Computed values

BiVS2 [No. 2] was studied in r2SCAN meta-GGA, where its EFG tensor eigenvalue V_zz for Bi equals 67.1 ×10²¹ V/m², its Bi-site field-gradient asymmetry parameter equals 0.04, its magnitude of C_Q(Bi) equals 684 MHz, its highest zero-field quadrupole resonance frequency of the Bi nuclei equals 114 MHz, its EFG tensor eigenvalue V_zz for V equals -5.23 ×10²¹ V/m² and its V-site field-gradient asymmetry parameter equals 0.37.

Within r2SCAN+rVV10, RbFeCrTe3 [No. 11] is found to have an EFG tensor eigenvalue V_zz for Cr of 0.78 ×10²¹ V/m², a Cr-site field-gradient asymmetry parameter of 0.52, a magnitude of C_Q(Cr) of 2.83 MHz and a highest zero-field quadrupole resonance frequency of the Cr nuclei of 1.48 MHz.

La3N2Br [No. 194] was studied in r2SCAN meta-GGA, where its EFG tensor eigenvalue V_zz for N equals 0.80 ×10²¹ V/m², its N-site field-gradient asymmetry parameter equals 0.00, its magnitude of C_Q(N) equals 0.395 MHz, its highest zero-field quadrupole resonance frequency of the N nuclei equals 0.296 MHz, its EFG tensor eigenvalue V_zz for Br equals 9.20 ×10²¹ V/m² and its Br-site field-gradient asymmetry parameter equals 0.00.

CoNi2 [No. 12] was studied in r2SCAN meta-GGA, where its EFG tensor eigenvalue V_zz for Co equals -2.32 ×10²¹ V/m², its Co-site field-gradient asymmetry parameter equals 0.78, its magnitude of C_Q(Co) equals 23.6 MHz and its highest zero-field quadrupole resonance frequency of the Co nuclei equals 4.72 MHz.

AgPoBr4 [No. 66] was studied in r2SCAN+rVV10, where its EFG tensor eigenvalue V_zz for Ag equals 0.79 ×10²¹ V/m², its Ag-site field-gradient asymmetry parameter equals 0.59, its EFG tensor eigenvalue V_zz for Po equals 83.4 ×10²¹ V/m² and its Po-site field-gradient asymmetry parameter equals 0.02.

CaMgZnF6 [No. 163] was studied in r2SCAN meta-GGA, where its EFG tensor eigenvalue V_zz for Ca equals -0.49 ×10²¹ V/m², its Ca-site field-gradient asymmetry parameter equals 0.00, its magnitude of C_Q(Ca) equals 0.485 MHz, its highest zero-field quadrupole resonance frequency of the Ca nuclei equals 0.104 MHz, its EFG tensor eigenvalue V_zz for Mg equals 0.34 ×10²¹ V/m² and its Mg-site field-gradient asymmetry parameter equals 0.00.

Within r2SCAN meta-GGA, FePS [No. 31] is found to have an EFG tensor eigenvalue V_zz for Fe of -8.85 ×10²¹ V/m², a Fe-site field-gradient asymmetry parameter of 0.66, an EFG tensor eigenvalue V_zz for P of 9.20 ×10²¹ V/m², a P-site field-gradient asymmetry parameter of 0.82, an EFG tensor eigenvalue V_zz for S of 7.87 ×10²¹ V/m² and a S-site field-gradient asymmetry parameter of 0.03.

LiDySe2 [No. 166] was studied in r2SCAN meta-GGA, where its EFG tensor eigenvalue V_zz for Li equals 0.009 ×10²¹ V/m², its Li-site field-gradient asymmetry parameter equals 0.00, its magnitude of C_Q(Li) equals 0.0089 MHz, its highest zero-field quadrupole resonance frequency of the Li nuclei equals 0.0045 MHz, its EFG tensor eigenvalue V_zz for Se equals -0.35 ×10²¹ V/m² and its Se-site field-gradient asymmetry parameter equals 0.00.